Simulation summary

Crystal  Symmetry  Functional  Mean atomic volume [Å³ per atom]
Al2NP  #26  WC  14.8